Computed values

CoNi₂PdN in P4/mmm | DFT-r2SCAN | ΔE_f: -0.02 eV atom⁻¹
RaPdCl₆ in R3̄m | r2SCAN+rVV10 | ΔE_f: -1.50 eV atom⁻¹
C13H9Cl2N5OS2 in P-1 | r2SCAN+rVV10 | ΔE_f: 0.00 eV atom⁻¹
Pt₄SiB in C2/m | DFT-r2SCAN | ΔE_f: -0.50 eV atom⁻¹